r²SCAN+rVV10 gives a neutral Al atom on Ga's site in clean GaN(0001)-2×2 with Ga adatoms, strained by +3.0% in its plane (A = 1.11 nm² per surface cell) (remark: this method missed its lab check) a segregation energy from the fifth atomic layer to an adatom's place (negative if favourable) of 2.09 eV, a segregation energy from the fifth atomic layer to the top atomic layer (a site that bears an adatom) (negative if favourable) of 0.61 eV, a segregation energy from the fifth atomic layer to the top atomic layer (a threefold site) (negative if favourable) of 0.33 eV and a ΔE_seg from the 5th to the 3rd atomic layer (negative favours segregation) of -0.10 eV.